Computed values

| Compound | Symmetry | System | Theory | Remark | Result |
|---|---|---|---|---|---|
| tetragonal V<sub>2</sub>Al | I4/mmm, no. 139 | neutral Va<sub>V</sub> defect, Al-rich environment, 27 atoms per supercell | SCAN+rVV10 | doubtful: it includes the strain energy of another functional's geometry | defect formation enthalpy ΔH<sub>f</sub> 2.11 eV |
| orthorhombic K<sub>2</sub>CdSn | Cmcm, no. 63 | neutral v<sub>Sn</sub> defect, periodic cell with 32 atoms | DFT-LDA | - | largest on-site spin moment 0.000 μB |
| monoclinic UCo<sub>3</sub> | C2/m, no. 12 | Ni<sub>Co</sub> defect (site 1 of 3), substituted fraction x = 1/27 | PET-OMat-S (machine-learned potential) | - | energy of substitution -0.01 eV |
| RbNbAsO5Cl | P4/nmm | (100) surface, 13.4 Å film | r2SCAN+D3(BJ)-ATM | - | ionization potential (IP) 7.77 eV |
| monoclinic La<sub>3</sub>Pt<sub>2</sub>Si<sub>4</sub>(001) | C2/m, no. 12 | 8.3 Å thick | HSE | - | WF 3.57 eV |
| cubic NaMoTl<sub>2</sub>F<sub>6</sub> | Fm-3m, no. 225 | Ge<sub>Tl</sub> defect, substituted fraction x = 1/8 | PBEsol+DMFT | - | maximum dynamically screened moment of a d shell in the paramagnetic state 2.858 μB; maximum equal-time d-shell moment 2.951 μB |
| Pb2SnS2Te | P-3m1 | neutral Te-on-S antisite, 24-atom cell | HSE | - | theoretical width of the largest electronic gap close to E<sub>F</sub> 0.566 eV; theoretical energy of the lowest unoccupied state relative to the highest occupied state 0.566 eV |
| tetragonal La<sub>2</sub>Y<sub>2</sub>Ge<sub>2</sub>O | I4/mmm, no. 139 | B<sub>O</sub> defect, substituted fraction x = 1/5 | MACE-MPA-0 (machine-learned potential) | - | energy of substitution 6.64 eV |